| Formula | Symmetry | Case | Functional | Seebeck coefficient S at T = 600 K and doping concentration 1e+18 cm⁻³ [μV K⁻¹] | Seebeck coefficient S at T = 600 K and doping concentration 1e+19 cm⁻³ [μV K⁻¹] | Seebeck coefficient S at T = 600 K and doping concentration 1e+20 cm⁻³ [μV K⁻¹] | Seebeck coefficient S at T = 600 K and doping concentration 1e+21 cm⁻³ [μV K⁻¹] |
|---|---|---|---|---|---|---|---|
| CsMo3Se3 | P63/m | electron transport | HSE06 + spin-orbit coupling | -3 | -5 | -6 | -35 |